Simulation summary

Crystal; Symmetry; System; Functional; Remark; Surface energy per unit area [J m-2]; experimental value
Zr₅CN₄; C2/m; (1 0 0) facet, 4.7 Å film; DFT (r2SCAN); doubtful: it includes the strain energy of another functional's geometry; 2.8; -
Sn2SSe; R-3m; (11-20) surface, 4.1 Å film; PET-OMAD-S (machine-learned potential); -; 0.2; -
CSi₃; R3m; (112̄0) facet, 10.0 Å film; DFT-PBE; doubtful: it includes the strain energy of another functional's geometry; 0.8; -
Al₂Ga₃AsSb₄; Imm2; (1 0 0) facet, 8.6 Å film; DFT-PBEsol; -; 0.6; -
Heusler MnNi2Sb; Fm-3m; (110) surface, 4.2 Å film; DFT-PBEsol; -; 1.2; -
FeB-type TiSi; Pnma; (0 0 1) facet, 7.4 Å film; PET-MAD-S 1.6 (machine-learned potential); -; 2.6; -
GaScY₂N₄; R3m; (112̄0) facet, 6.6 Å film; DFT (r2SCAN); -; 1.9; -
Cd₃SSeTe; Cm; (0 1 0) facet, 8.8 Å film; DFT-PBE; -; 0.2; -
N-melilite (Y₂Si₃N₄O₃); -; (1 0 0) facet, 7.6 Å film; LAK; doubtful: it includes the strain energy of another functional's geometry; 2.7; -
ordered Cd₀.₈Hg₀.₂Te; Imm2; (1 0 0) facet, 9.2 Å film; DFT-PBEsol; -; 0.2; -
TiSi2-type TiGe₂; -; (1 0 0) facet, 5.0 Å film; DFT-PBEsol; -; 1.6; -
Ni₂CoSi₆; Immm; (0 0 1) facet, 5.7 Å film; DFT (LDA); doubtful: it includes the strain energy of another functional's geometry; 1.9; -
fergusonite NbYO₄; C2/c; (0 1 0) facet, 10.9 Å film; SevenNet-l3i5 (machine-learned potential); -; 1.0; -
Hf4AuZn; C2/m; (100) surface, 11.4 Å film; PET-OMat-S (machine-learned potential); -; 2.2; -
B2 CoAl; Pm-3m; (110) surface, 8.0 Å film; DFT-PBE; doubtful: it includes the strain energy of another functional's geometry; 2.1; -
W; -; (1 1 1) facet, 6.4 Å film; DFT-PBEsol; -; 4.0; W (Im-3m): mean surface energy 2.9 J/m²